We ran PBEsol on silver incorporated on the copper sublattice (Ag$_{Cu}$) in stannite-type Cu$_{2}$CdGeTe$_{4}$ (1 of 8 replaced) and found that its substitution energy is 0.1 eV.
When lithium incorporated on the palladium sublattice (Li$_{Pd}$) in B20 PdAl (1 of 16 replaced) is calculated with PET-OMat-S (machine-learned potential), the substitution energy is 1.3 eV.
We ran PET-OMAD-S (machine-learned potential) on chlorine incorporated on the sulfur sublattice (Cl$_{S}$) (next to 3 In and 1 Rh) in RhIn$_{2}$S$_{4}$ (Imma) (1 of 16 replaced) and found that its substitution energy is -0.4 eV.
We ran r²SCAN on Cr substituting for Ni in Ni2VPO7 (Cm) (1 in 6) and found that its substitution energy is -2.3 eV.
When gold incorporated on the magnesium sublattice (Au$_{Mg}$) (site 5 of 7) in Mg$_{14}$ZrAl (Amm2) (1 of 28 replaced) is calculated with PBEsol, the substitution energy is -1.2 eV.
When Ag substituting for Cu in delafossite YCuO2 (R-3m) (1 in 7) is calculated with HSE06 (remark: doubtful: it includes the strain energy of another functional's geometry), the substitution energy is 0.7 eV.
When chlorine incorporated on the sulfur sublattice (Cl$_{S}$) in WSTe (F$\bar{4}$3m) (1 of 16 replaced) is calculated with r2SCAN+D3(BJ)-ATM (remark: doubtful: the cells may differ in a second way, such as a distortion that only some of them made, so their differences needn't come from the stated change), the substitution energy is 0.5 eV.
We ran r2SCAN+rVV10 on lithium incorporated on the mercury sublattice (Li$_{Hg}$) (site 1 of 2) in Hg$_{2}$ZnTe$_{3}$ (P3m1) (1 of 8 replaced) and found that its substitution energy is -1.1 eV.
We ran r2SCAN+SOC on zinc incorporated on the aluminum sublattice (Zn$_{Al}$) in Co$_{3}$PtAl$_{4}$ (P4/mmm) (1 of 16 replaced) (remark: doubtful: it includes the strain energy of another functional's geometry) and found that its substitution energy is 1.0 eV.
We ran vdW-DF2 on arsenic incorporated on the sulfur sublattice (As$_{S}$) (site 3 of 5) in NbW$_{3}$S$_{5}$Te$_{3}$ (P3m1) (1 of 15 replaced) and found that its substitution energy is 1.5 eV.
We ran PET-OMat-S (machine-learned potential) on cadmium incorporated on the calcium sublattice (Cd$_{Ca}$) in Ba$_{2}$CaRuO$_{6}$ (Fm$\bar{3}$m) (1 of 4 replaced) (remark: not the ground state) and found that its substitution energy is 4.5 eV.
When titanium incorporated on the zirconium sublattice (Ti$_{Zr}$) (site 2 of 2) in ScHfZr$_{2}$ (Pnma) (1 of 16 replaced) is calculated with HSE06, the substitution energy is 0.3 eV.
When As substituting for Se (site 1 of 5) in Nb2Mo2S3Se5 (Cm) (1 in 15) is calculated with TM (remark: doubtful: it includes the strain energy of another functional's geometry), the substitution energy is 1.5 eV.
We ran PET-OMat-S+D3(BJ) (machine-learned potential) on As substituting for N in Ba3ZnN2O (P4/mmm) (1 in 8) and found that its substitution energy is 0.3 eV.
When lead incorporated on the aluminum sublattice (Pb$_{Al}$) in ordered Hf$_{0.5}$Ti$_{0.5}$Al$_{2}$ (F$\bar{4}$3m) (1 of 32 replaced) is calculated with HSE06 (remark: doubtful: it includes the strain energy of another functional's geometry), the substitution energy is 2.6 eV.
When antimony incorporated on the tellurium sublattice (Sb$_{Te}$) (site 2 of 2) in zirconium ditelluride (ZrTe$_{2}$) (P6$_{3}$mc) (1 of 16 replaced) is calculated with r²SCAN (remark: doubtful: it includes the strain energy of another functional's geometry), the substitution energy is 1.5 eV.
We ran HSE06 on silver incorporated on the indium sublattice (Ag$_{In}$) in La$_{3}$RuIn (R3c) (1 of 6 replaced) (remark: doubtful: it includes the strain energy of another functional's geometry) and found that its substitution energy is 1.0 eV.
We ran HSE06 on indium incorporated on the iron sublattice (In$_{Fe}$) (15-fold site) in eta-Fe$_{5}$Si$_{3}$ (1 of 20 replaced) and found that its substitution energy is 2.0 eV.
When nitrogen incorporated on the oxygen sublattice (N$_{O}$) in SrRuTeO$_{6}$ (P312) (1 of 18 replaced) is calculated with HSE06, the substitution energy is 3.7 eV.
When iron incorporated on the nickel sublattice (Fe$_{Ni}$) (site 1 of 5) in MoMnNi$_{14}$ (P4/mmm) (1 of 28 replaced) is calculated with r²SCAN, the substitution energy is -0.7 eV.
We ran PBEsol on magnesium incorporated on the calcium sublattice (Mg$_{Ca}$) in BaSrCaFeO$_{6}$ (F$\bar{4}$3m) (1 of 4 replaced) and found that its substitution energy is 0.7 eV.
We ran r2SCAN+rVV10 on silver incorporated on the iridium sublattice (Ag$_{Ir}$) in Mg$_{3}$Y$_{3}$Ir$_{2}$Al (P31m) (1 of 6 replaced) (remark: doubtful: it includes the strain energy of another functional's geometry) and found that its substitution energy is 0.8 eV.
When sulfur incorporated on the tellurium sublattice (S$_{Te}$) (next to 1 Ag and 3 Ga) in silver gallium telluride (AgGaTe$_{2}$) (R3m) (1 of 14 replaced) is calculated with SevenNet-0 (machine-learned potential), the substitution energy is -0.1 eV.
When silicon incorporated on the gallium sublattice (Si$_{Ga}$) in Y$_{3}$GaO (Cmcm) (1 of 6 replaced) is calculated with r2SCAN-L (remark: doubtful: it includes the strain energy of another functional's geometry), the substitution energy is -0.2 eV.
We ran optB88-vdW on platinum incorporated on the silver sublattice (Pt$_{Ag}$) (site 1 of 3) in Ag$_{5}$In$_{3}$ (Cmmm) (1 of 20 replaced) (remark: doubtful: it includes the strain energy of another functional's geometry) and found that its substitution energy is -0.4 eV.
When iodine incorporated on the selenium sublattice (I$_{Se}$) in Ba$_{4}$BiSe$_{2}$ (I4$_{1}$/amd) (1 of 8 replaced) is calculated with r2SCAN+SOC (remark: doubtful: it includes the strain energy of another functional's geometry), the substitution energy is 1.4 eV.
When vanadium incorporated on the zinc sublattice in ordered Zn$_{0.25}$Cd$_{0.75}$Se (P$\bar{4}$3m) (1 of 4 replaced) is calculated with PBEsol, the substitution energy is 1.5 eV.
When silicon incorporated on the gallium sublattice (Si$_{Ga}$) in YPd$_{3}$Ga$_{4}$ (P4/mmm) (1 of 16 replaced) is calculated with HSE06, the substitution energy is 0.2 eV.
When Sb substituting for Te in Zn4Se3Te (Amm2) (1 in 4) is calculated with r²SCAN (remark: doubtful), the substitution energy is 1.7 eV.
When Fe_Ir (site 2 of 2) in TiCrIr6 (P-6m2) (site fraction 1/18) is calculated with PBEsol, the substitution energy is 0.6 eV.
When arsenic incorporated on the titanium sublattice (As$_{Ti}$) in LiNbO3-type magnesium titanate (1 of 8 replaced) is calculated with HSE06 (remark: doubtful: it includes the strain energy of another functional's geometry), the substitution energy is 7.3 eV.
We ran PBEsol on Si substituting for Al (13-fold site) in Rh2CuAl8 (C2/m) (1 in 24) and found that its substitution energy is 0.1 eV.